{"formula": "CsSnI₂Br perovskite", "sg": "P4/mmm", "xc": "MACE-MPA-0 (machine-learned potential)", "shear modulus (Hill average) [GPa]": 8.26, "Young's modulus (Hill average) [GPa]": 21.52, "elastic constant C11 [GPa]": 37.75, "elastic constant C12 [GPa]": 5.93, "elastic constant C13 [GPa]": 8.27, "elastic constant C33 [GPa]": 43.28}
{"formula": "MgZn₃HfO₆", "sg": "R3m", "xc": "SevenNet-l3i5 (machine-learned potential)", "shear modulus (Hill average) [GPa]": 48.23, "Young's modulus (Hill average) [GPa]": 129.3, "elastic constant C11 [GPa]": 223.2, "elastic constant C12 [GPa]": 126.4, "elastic constant C13 [GPa]": 92.79, "elastic constant C33 [GPa]": 167.8}
{"formula": "ZrNiSi₂", "sg": "Pmn2₁", "xc": "MACE-MPA-0 (machine-learned potential)", "shear modulus (Hill average) [GPa]": 67.06, "Young's modulus (Hill average) [GPa]": 175.0}
{"formula": "YSi2", "sg": "P6/mmm", "xc": "PET-MAD-S 1.6 (machine-learned potential)", "shear modulus (Hill average) [GPa]": 29.20, "Young's modulus (Hill average) [GPa]": 78.24, "elastic constant C11 [GPa]": 118.0, "elastic constant C12 [GPa]": 89.57, "elastic constant C13 [GPa]": 42.23, "elastic constant C33 [GPa]": 149.4}
{"formula": "wurtzite ZnO", "sg": "P63mc", "xc": "PBE+D3(BJ)", "shear modulus (Hill average) [GPa]": 39.18, "Young's modulus (Hill average) [GPa]": 107.3, "energy relative to the zinc blende structure [meV/atom]": -6.33, "transverse speed of sound in a polycrystal [km/s]": 2.654, "elastic Debye temperature [K]": 387.4, "measured": "shear modulus = 46.3 GPa (zincite, 298 K, isotropic average, constant electric field), Young's modulus = 122 GPa (single crystal), transverse speed of sound = 2.95 km/s (zincite), Debye temperature = 419.1 K (wurtzite, 298 K, from elastic constants, Hill average of single-crystal elastic constants, ultrasonic pulse)"}
{"formula": "cubic perovskite rubidium cadmium chloride", "xc": "PBEsol+D3", "shear modulus (Hill average) [GPa]": 19.50, "Young's modulus (Hill average) [GPa]": 50.91, "elastic constant C11 [GPa]": 83.09, "elastic constant C12 [GPa]": 23.82, "elastic constant C44 [GPa]": 14.65}
{"formula": "Bi₄PO₄Br", "sg": "C2/m", "xc": "SevenNet-0 (machine-learned potential)", "shear modulus (Hill average) [GPa]": 29.53, "Young's modulus (Hill average) [GPa]": 77.20}
{"formula": "ordered In₀.₅Sc₀.₅N", "sg": "R3m", "xc": "PET-MAD-S 1.6+D3(BJ) (machine-learned potential)", "shear modulus (Hill average) [GPa]": 47.85, "Young's modulus (Hill average) [GPa]": 128.7, "elastic constant C11 [GPa]": 226.7, "elastic constant C12 [GPa]": 106.2, "elastic constant C13 [GPa]": 85.51, "elastic constant C33 [GPa]": 237.5}